[DFT (PBEsol)] U₂Pt₂In (P4/mbm), substitutional cadmium impurity at the indium site, 16.7% Cd doping (remark: not the ground state): density of electronic states g(E) within roughly 0.4 eV on either side of the Fermi level = 2.439 states/eV per atom, spin polarization near the Fermi level = 63.05 %, total spin moment per cell = 20.48 μB, highest spin magnetic moment among all atomic sites = 1.537 μB
[HSE06 hybrid DFT] YPt₂Cu₂ (I4/mmm), neutral platinum-on-copper antisite defect, supercell size: 25 atoms, reference: pure elements (remark: doubtful: it includes the strain energy of another functional's geometry): formation energy E_f = -0.27 eV
[MACE-MPA-0 (machine-learned potential)] Zr₃Ge₂ (P4/mbm), neutral germanium vacancy defect, Zr-rich environment, 30 atoms per supercell: formation energy E_f = 1.09 eV
[r2SCAN meta-GGA] Ca₂MoN₃ (P1̄) (remark: doubtful): hole effective mass (harmonic mean over directions) = 1.482 m_e
[PET-MAD-S 1.6 (machine-learned potential)] Ti₃Se₄ (P6₃/m), substitutional molybdenum impurity at the titanium site, 1-in-12 replacement: substitution energy E_sub = 2.15 eV
[DFT-LDA] Ba₃FeN₃ (P6₃/m), substitutional carbon impurity at the nitrogen site, 1-in-12 replacement: density of electronic states g(E) within roughly 0.4 eV on either side of the Fermi level = 0.444 states/eV per atom, spin polarization near the Fermi level = 3.84 %, total spin moment per cell = 1.006 μB, highest spin magnetic moment among all atomic sites = 1.353 μB
[r²SCAN+D3(BJ)] CaBi(110) (P4/mmm), film thickness 5.2 Å: vacuum work function = 3.88 eV
[DFT (PBEsol)] Mn₂PtNi₉ (Cmmm), neutral carbon interstitial defect, 24 atoms/cell: maximum host-atom displacement = 0.079 angstrom
[r2SCAN meta-GGA] Hf₄ZrTiN₆ (P3): unit-cell edge length a = 5.406 angstrom, c-axis length = 5.394 angstrom
[HSE06 hybrid DFT] InS (Pnnm), Zn substituting for S, 1 in 16 (remark: doubtful: it includes the strain energy of another functional's geometry): substitution energy E_sub = 4.61 eV
[r²SCAN+D3(BJ)] V2Pt2S3Se5 (Cm): highest spin magnetic moment among all atomic sites = 1.188 μB
[DFT (PBEsol)] AuCuNi₃Sn₂(010) (Cm), film thickness 9.8 Å: vacuum work function = 4.65 eV
[MACE-MPA-0+D3(BJ) (machine-learned potential)] AgHg₂InTe₄ (I4̄2m), substitutional iodine impurity at the tellurium site, 1-in-16 replacement: substitution energy E_sub = -0.28 eV
[DFT (PBEsol)] LaHfNbN₃ (P2₁/m), neutral lanthanum vacancy defect, 24 atoms/cell: density of electronic states g(E) within roughly 0.4 eV on either side of the Fermi level = 0.385 states/eV per atom
[r2SCAN meta-GGA] K6Fe2O5 (Cm): calculated largest spacing between adjacent energy levels near the Fermi level = 1.981 eV, calculated ε(lowest unoccupied) − ε(highest occupied) = 1.981 eV
[r2SCAN meta-GGA] Ba3PAs (Cmmm), Sn substituting for As (4-fold site), 1 in 6: substitution energy E_sub = 1.69 eV